Calculated properties

| Formula | Symmetry | System | Functional | Remark | Result |
|---|---|---|---|---|---|
| 4H-SiC | P63mc | Cu on Si's site, 4H polytype, charge 0, spin 3/2, on the hexagonal site of Si, about C3v symmetry, nucleus: Si with 4 C at 1.86 to 1.89 Å, 3.09 Å from the atom with the most spin, mean of 6 alike | r2SCAN on HSE06 geometries | the isotropic part lacks core polarization | isotropic ²⁹Si hyperfine coupling a 4.55 MHz; axial ²⁹Si hyperfine coupling b (A∥ = a + 2b) -0.52 MHz |
| oxygen vacancy (V_O) close to the interface between amorphous HfO₂ and amorphous InGaZn₄O₇ | - | 1.8 Å into the amorphous HfO2 from interface 2, total charge +2, reaction: H in the O vacancy + H on a nearby anion → the vacancy + H2 | r2SCAN + harmonic transition-state theory | one path at one site in one model; the products have a lower arrangement; only H's modes are counted; no tunnelling; not checked against measurements | kinetic isotope effect on the reverse rate, hydrogen over deuterium (at 125 °C) 3.0; kinetic isotope effect on the reverse rate, hydrogen over deuterium (at 400 °C) 2.3 |
| antipolar orthorhombic (Pbca) ZrO2 with Ga on 6.25% of the cation sites and Nb on 6.25% of the cation sites | - | stress-free, one quasi-random Zr28Ga2Nb2O64 cell | r2SCAN+rVV10 | - | volume per cation site 33.13 Å³ |
| ionizing electron–NiCl₂(OH₂) collision in the gas phase that yields the NiCl₂ cation, a neutral H₂O fragment and 2 free electrons | - | - | CCSD(T)//ωB97X-D3(BJ) | not checked against measurements; a ground state's spin is unsure | thermochemical threshold energy at 0 K 12.35 eV |
| Ti-doped ZnO (P63mc, 2.08% of Zn sites substituted, 8.8×10²⁰ cm⁻³) | - | periodically doped with neutral impurities, r2SCAN cell parameters from before doping, excluding SOC | TASK on r2SCAN geometries | not checked against measurements | mean energy of the lowest majority-spin Ti d level in the conduction band (above the valence band edge) 3.42 eV; bottom of the lowest majority-spin Ti d level in the conduction band (above the valence band edge) 3.39 eV; top of the lowest majority-spin Ti d level in the conduction band (above the valence band edge) 3.43 eV; filling of the lowest majority-spin Ti d level in the conduction band 12 %; share on Ti of the lowest majority-spin Ti d level in the conduction band 84 % |
| the reaction CoCp(CO)2* → Co(cyclo[CCHCHCHCH])(CO)2* + H* on Al/Co-terminated CoAl(110) | - | - | r2SCAN+rVV10//rev-vdW-DF2 | the same calculation in rev-vdW-DF2 missed its lab check; the program warned about an electronic state; it probably has a faster way to split; the slab's lower magnetic state isn't used | activation barrier from the adsorbed reactant 0.08 eV |
| hexagonal lanthana | P3̄m1 | F substitutional on O (F_{O}), charge 0, spin 1/2, on the O site with 6 La at a mean 2.73 Å, about C3v symmetry, nucleus: La with 7 O at 2.31 to 2.76 Å, 3.97 Å from the atom with the most spin, mean of 3 alike | r2SCAN on HSE06 geometries | hardly checked against measurements for such a metal; this charge is never the stable one; the defect's images may have set the spin's place; the orbital term is left out, and may be large; the isotropic part lacks core polarization | isotropic ¹³⁹La hyperfine coupling a 12.6 MHz; axial ¹³⁹La hyperfine coupling b (A∥ = a + 2b) 0.21 MHz |
| amorphous WO3 with 4.1 OH per nm² (a model of tungsten's native oxide) | - | reaction O-H* + Ru(EtCp)(NC4H4) → O-Ru(NC4H4)* + EtCpH (Ru(EtCp)(NC4H4) = (ethylcyclopentadienyl)(pyrrolyl)ruthenium), 1.46 nm² cell | optB88-vdW//r2SCAN+rVV10 | r2SCAN+rVV10 missed its lab check on barriers; a lower path may exist; one patch of a glass that a learned potential made | activation barrier (from the adsorbed state) 1.42 eV; transition-state energy (relative to the separated reactants) -0.20 eV |
| α-cristobalite SiO₂(101) slab with single (Q3) silanols at a coverage of 4.9 nm⁻² | - | C atom (in C2H4O; bonded to H, O and C, and to O of the surface) of reacted MeCHO (turned into C2H5O2 (with OH from the slab, on Si)), coverage 0.61 × 10¹⁴ cm⁻² | HSE06 ΔSCF on r2SCAN+rVV10 geometries | its lab check passed, but had no case like this; other products may be lower | core-level C 1s binding energy (from the vacuum level of the adsorbate-free surface, calibrated to one measured line) 293.99 eV |
| Ti at the coincidence interface of Cu(111) with Ti(0001) | - | most stable site, one solute atom per 0.66 nm², matched at 4:3 surface cells, rotated by 30°, Ti strained by -0.6% and -0.6% | r2SCAN | an idealized interface, with no sites tried inside the Ti | shortest Ti-Cu distance from the solute 2.52 Å; shortest Ti-Ti distance from the solute 2.57 Å; Hirshfeld magnetic moment of the Ti solute 0.39 μB; Voronoi volume of the Ti solute 13.3 Å³ |
| vapor-phase ligand metathesis of MoCl₅ with AlH(CH₃)₂ giving MoHCl₄ and Al(CH₃)₂Cl | - | - | ωB97X-D3(BJ) | - | Mo-H distance (new bond in the first product) 1.64 Å; Mo-H Mayer bond order (new bond in the first product) 0.92; Hirshfeld charge on the Mo in the first product 0.61 e; Al-Cl distance (new bond in the second product) 2.11 Å; Al-Cl Mayer bond order (new bond in the second product) 1.14; Hirshfeld charge on the Al in the second product 0.58 e |
| gaseous TeCl(NCO) | - | name: chloro(isocyanato)tellurium | ωB97M-V//ωB97X-D3(BJ) | - | Te 5p share of the orbital emptied by vertical ionization 76 %; Cl 3p share of the orbital emptied by vertical ionization 9 %; N 2p share of the orbital emptied by vertical ionization 7 %; O 2p share of the orbital emptied by vertical ionization 5 %; root-mean-square radius of the orbital emptied by vertical ionization 1.9 Å |